Calculated properties

According to r2SCAN+rVV10//rev-vdW-DF2, the reaction Al(Me-amd)(C2H5)2* → Al(C2H5)2* + Me-amd* on Al/Cu-terminated θ-CuAl2(101) (Me-amd: N,N'-dimethylacetamidinate) (remark: this method puts whole depositions too far uphill) has an energy change of the surface reaction, each species adsorbed on its own of 0.24 eV.
According to r²SCAN, titanium substituting for hafnium in HfZrO4 [Pc, #7] (μ_tot(q = +2) = 2 μB, μ_tot(q = +1) = 1 μB) (remark: the same atoms are lower as another defect; one charge would lose its carrier to a band; such energies were too low in their lab check) has a vertical emission energy for radiative capture of an electron by the defect in charge state +2 of 3.73 eV.
At the PBEsol on HSE06 geometries level, a C vacancy (charge 0; 1.3 Å into the 4H-SiC from the interface at the Si face (0001) of 4H-SiC; nearest its centre are O at 1.1 Å, Si at 1.8 Å and Si at 1.9 Å) in a stack of SiO2 on the {0001} faces of 4H-SiC (remark: atoms' shifts narrowly missed their lab check; one small model of the interface; atoms move off their sites) shows a defect-induced O 1s core-level binding-energy shift without final-state effects, for an individual atom 1.1 Å from the defect centre of 0.54 eV, a defect-induced Si 2p core-level binding-energy shift without final-state effects, for an individual atom 1.8 Å from the defect centre of 0.26 eV, a defect-induced Si 2p core-level binding-energy shift without final-state effects, for an individual atom 1.9 Å from the defect centre of -0.18 eV, a change in Si 2p binding energy on introducing the defect (initial-state model, single atom, lower in value of 2 kinds of site 2.1 Å from the defect centre) of 0.28 eV, a defect-induced Si 2p XPS binding energy shift in the initial-state approximation for the one atom of the higher-valued of 2 types located 2.1 Å from the center of the defect of 0.38 eV and a defect-induced O 1s core-level binding-energy shift without final-state effects, for an individual atom 2.6 Å from the defect centre of 0.05 eV.
At the r2SCAN + T-matrix and Boltzmann transport level, a substitutional chromium dopant in Ge (defect conc. 1E20/cm³, zero charge, 2 unpaired e⁻) (remark: this method missed its lab check; leaves out scattering by the defect's spin or reorientation) shows a κ_L reduction at 300 K of 37 % and a thermal resistivity increment ΔW (300 K) of 9.7 m K/kW.
At the HSE06 level, the sulfur–nitrogen complex (S_Si–N_Si) in Si (charge 0, spin 1/2, about C3v symmetry, nucleus: Si with 4 Si at 2.36 to 2.37 Å, 5.92 Å from the atom with the most spin, mean of 6 alike) (remark: the cell is far too small for this state; sensitive to the k-mesh; the isotropic part lacks core polarization) shows an isotropic HFCC of ²⁹Si of -16.4 MHz and a ²⁹Si dipolar hyperfine coupling T (A∥ = a_iso + 2T) of -0.43 MHz.
According to RPBE ΔSCF on r2SCAN+rVV10 geometries, a C atom (bonded to 3 H and N; one of 8 alike) of intact adsorbed Hf(NMe2)4 on pristine palladium (111) substrate (θ = 0.95 nm⁻²) (remark: its lab check passed, but had no case like this) has a binding energy of the C 1s photoemission line (zero at the Fermi level, calibrated using one measured line) of 284.79 eV.
At the HSE06 level, the vacancy–niobium complex (v_O–Nb_Hf) in baddeleyite-type HfO2 (charge -1, spin 1, on the O site with 4 Hf at a mean 2.20 Å, about C1 symmetry, nucleus: O with 2 Hf at 2.00 to 2.07 Å and 1 Nb at 2.14 Å, 2.14 Å from the atom with the most spin) shows a ¹⁷O principal hyperfine coupling constant (smallest in magnitude) of -1.47 MHz, an intermediate-magnitude principal value of the ¹⁷O hyperfine tensor of 3.01 MHz, a largest-magnitude principal value of the ¹⁷O hyperfine tensor of 5.55 MHz and a core contribution to the ¹⁷O Fermi contact term of 1.54 MHz.
According to PBEsol ΔSCF on HSE06 geometries, a Si atom (bonded to 1 F at 1.59 Å, 1 O at 1.64 Å and 2 Si at 2.33 to 2.37 Å; bonded to the added F; 0.8 Å into the Si from the interface) at a regular Si-Si bond with added 2 F (charge 0; 1.1 Å into the amorphous SiO2 from the interface) in a stack of SiO2 on Si(001) (remark: atoms' shifts narrowly missed their lab check; one small model of the interface; atoms move off their sites; the frozen core made Si's shifts 12% too large in test molecules) has a Si 2p binding energy shift with respect to the average in the interior of defect-free silicon of 1.79 eV, a Si 2p binding energy shift due to initial-state effects, relative to the line averaged over the silicon interior before the defect is introduced of 1.10 eV and a contribution of final-state effects to ΔE_B(Si 2p), measured from the mean E_B inside the Si without the defect of 0.69 eV.
At the r2SCAN+rVV10 level, the reaction Ge-O + HCl → Ge-Cl + H-O of one molecule with one Ge-O bond in GeO2 (amorphous) (a single typical 1.74 Å bond between the attacked Ge (bound to 4 O) and the leaving O (bound to 2 Ge, bond angle 127°)) (remark: a learned potential made the glass) shows a zero-point correction ΔE_ZPE for the intact molecule adjacent to the bond before reaction (vs. isolated molecule and pristine glass) of 0.04 eV.
According to rev-vdW-DF2, the reaction Rh(CH2CHCH2)3* → Rh(CH2CHCH2)2(CH2CHCH)* + H* on Rh(211) precovered with 7.9 NH per nm² (1.78 nm² cell) (remark: this method missed its lab check on clean surfaces' barriers; the layer rearranges into a higher form than its reference, and a lower one may exist; the barrier may be too low, as DFT didn't follow the whole path) has a transition-state energy relative to the gas-phase reactant of -0.59 eV.
According to r²SCAN, the 108 O atoms in a-In2O3 (defect-free quenched configuration #5) (remark: not checked against measurements; a learned potential made the glass) has an initial-state O 1s XPS shift (std. dev. over atoms) of 0.31 eV, a minimum initial-state ΔBE(O 1s) referenced to the average BE of -0.77 eV and a highest initial-state O 1s binding energy minus the mean for the same atoms of 0.71 eV.
According to PBEsol ΔSCF on r2SCAN+rVV10 geometries, an O atom (in C9H22O4V; bonded to C and V; one of 3 alike) of the adsorbed product of the step O-H* + VO(OiPr)3 → O-V(OH)(OiPr)3* on α-cristobalite SiO2(101) with 4.9 Q³ silanols/nm² (θ = 0.61 nm⁻²) (remark: not checked against measurements; the product may have lower forms) has a core-level O 1s binding-energy shift (relative to O bonded to C and V in gaseous VO(OiPr)3) of 0.33 eV.
At the r2SCAN+rVV10 level, an individual Pd atom on the (0001) surface of Ti (remark: this method missed its lab check on barriers) shows a ΔE_hop, easy direction of 0.150 eV.
At the HSE06 level, the scandium–oxygen complex (Sc_Si–O_C) in 4H-SiC (4H polytype, charge 0, spin 1/2, on the hexagonal site of C and the quasi-cubic site of Si, about C1 symmetry, nucleus: Si with 4 C at 1.83 to 1.90 Å, 3.06 Å from the atom with the most spin) shows a N↑ − N↓ in the atom's Voronoi cell of 0.011 electrons, a l = 0 projected spin population in the atom's PAW sphere of 0.002 electrons, a PAW-sphere p spin population of the atom of 0.001 electrons and a N_d↑ − N_d↓ in the atom's PAW sphere of 0.001 electrons.
At the rev-vdW-DF2 level, the band of the Si-O stretch of OH bonded to Si (mixed with the bend of OH bonded to Si; motion of the slab's own bonds; the higher in wavenumber of 2 such; 2 modes per cell) at the reacting site before the step O-H* + SiMe3(NMe2) → O-SiMe3* + HNMe2 on Si0.5Ge0.5(100), with OH on each dimer's Si and H on its Ge, on alternate sides of the row (1.2 nm² cell) (remark: one random arrangement of the alloy) shows a mean harmonic wavenumber weighted by IR intensity of 854 cm-1.
According to r²SCAN, beryllium on the aluminum sublattice at the Al-core 30° Shockley partial dislocation in cubic AlSb [F-43m, #216] (Burgers vector 1/6⟨112⟩, line along ⟨110⟩, glide plane (111), core structure: glide set, with its core atoms paired along the line, one defect per 17.5 Å of line) has a d_NN(Be) at the dislocation core, q = -1 of 2.45 angstrom, a Löwdin atomic charge of Be at the dislocation core (defect charge state -1) of 1.31 e, a core-centre distance of the minimum-energy site, charge -1 of 4.1 angstrom and a Voronoi excess volume, before segregation, of its most favourable core site at charge -1 of -1.5 %.